Compound	Symmetry	Method	Result
Y2Ag5Zn12	R-3m	r2SCAN	interband ε2 (0.5 eV) 140; interband ε2 (0.75 eV) 88; interband ε2 (1 eV) 55; interband ε2 (1.25 eV) 32; interband ε2 (1.5 eV) 19; interband ε2 (2 eV) 12
Al4 Ge2 Pd1 Y1	#166	r2SCAN	interband ε2 (0.5 eV) 14; interband ε2 (0.75 eV) 25; interband ε2 (1 eV) 15; interband ε2 (1.25 eV) 14; interband ε2 (1.5 eV) 11; interband ε2 (2 eV) 23
Ca1 In4 Sn1	#63	r2SCAN	interband ε2 (3 eV) 7.3; interband ε2 (5 eV) 2.8
Fe6 Ge6 Sr1	#191	r2SCAN	interband ε2 (0.5 eV) 56; interband ε2 (0.75 eV) 49; interband ε2 (1 eV) 35; interband ε2 (1.25 eV) 30; interband ε2 (1.5 eV) 25; interband ε2 (2 eV) 20
Ga2 Pd1 Pt1	#4	r2SCAN	interband ε2 (0.5 eV) 19; interband ε2 (0.75 eV) 31; interband ε2 (1 eV) 33; interband ε2 (1.25 eV) 30; interband ε2 (1.5 eV) 24; interband ε2 (2 eV) 23
Au3 Sr2	#71	r2SCAN	interband ε2 (3 eV) 5.4; interband ε2 (5 eV) 4.9
P4 Sc1 Y2 Zr1	#10	r2SCAN	interband ε2 (0.5 eV) 1.2; interband ε2 (0.75 eV) 1.8; interband ε2 (1 eV) 3.5; interband ε2 (1.25 eV) 5.9; interband ε2 (1.5 eV) 6.8; interband ε2 (2 eV) 9.0
Ca1 Mg2 Y1	#123	r2SCAN	interband ε2 (3 eV) 9.1; interband ε2 (5 eV) 3.5